Calculated properties

Ge(111), each top Ge atom capped by one Cl, after adsorption of 9.6 Cl nm⁻² (1.25 nm^2 surface supercell) was studied in r2SCAN+rVV10 (remark: a rebuilt layer, which a real surface needn't reach), where its back-bond scission count per cell equals 24.
Within r2SCAN+rVV10, H-terminated 4H-SiC(000-1) (one H per top C atom) after adsorption of 2.0 H per nm² (0.98 nm^2 surface supercell) (remark: a rebuilt layer, which a real surface needn't reach; on the hexagonally stacked one of this polytype's two terraces) is found to have a back-bond scission count per cell of 1.
diamond(100)-(2×1), with one H on each dimer atom, after replacing 11.9 H per nm² by Cl (1.01 nm² cell) was studied in r2SCAN+rVV10, where its back-bond scission count per cell equals 0.
Ru(0001), with a quarter layer of O in hcp hollows (2×2), after adsorbing 15.9 Cl per nm² (1.01 nm² cell) was studied in r2SCAN+rVV10 (remark: a rebuilt layer, which a real surface needn't reach), where its back-bond scission count per cell equals 26.